Calculated properties

At the ωB97X-D3(BJ) level, MoBr$_{4}$ + Si$_{2}$H$_{6}$ → Mo(SiH$_{3}$)Br$_{3}$ + SiH$_{3}$Br (silylation, gas phase) shows a d(Mo–Si) of the new bond in the first product of 2.46 Å, a first-product Mayer bond order for the newly created Mo–Si bond of 1.04, a net atomic charge of Mo in the first product by Hirshfeld partitioning of 0.41 e, a Si-Br distance (new bond, second product) of 2.21 Å, a MBO of the newly formed Si–Br bond in product 2 of 1.13 and a Hirshfeld charge of the silicon atom in the second product of 0.31 e.
At the ωB97X-D3(BJ) level, MoCl$_{4}$ + Si$_{2}$H$_{6}$ → Mo(SiH$_{3}$)Cl$_{3}$ + SiH$_{3}$Cl (silylation, gas phase) shows a d(Mo–Si) of the new bond in the first product of 2.46 Å, a first-product Mayer bond order for the newly created Mo–Si bond of 1.04, a net atomic charge of Mo in the first product by Hirshfeld partitioning of 0.49 e, a Si-Cl distance (new bond, second product) of 2.05 Å, a MBO of the newly formed Si–Cl bond in product 2 of 1.13 and a Hirshfeld charge of the silicon atom in the second product of 0.34 e.
According to ωB97X-D3(BJ), MoO$_{2}$Br$_{2}$ + SiH$_{4}$ → MoO$_{2}$(SiH$_{3}$)Br + HBr (silylation, gas phase) (remark: a species has a lower, rearranged form) has a d(Mo–Si) of the new bond in the first product of 2.55 Å, a first-product Mayer bond order for the newly created Mo–Si bond of 0.94 and a net atomic charge of Mo in the first product by Hirshfeld partitioning of 0.75 e.
According to ωB97X-D3(BJ), MoF$_{5}$ + Si$_{2}$H$_{6}$ → Mo(SiH$_{3}$)F$_{4}$ + SiH$_{3}$F (silylation, gas phase) has a d(Mo–Si) of the new bond in the first product of 2.51 Å, a first-product Mayer bond order for the newly created Mo–Si bond of 1.00, a net atomic charge of Mo in the first product by Hirshfeld partitioning of 0.84 e, a Si-F distance (new bond, second product) of 1.61 Å, a MBO of the newly formed Si–F bond in product 2 of 1.06 and a Hirshfeld charge of the silicon atom in the second product of 0.43 e.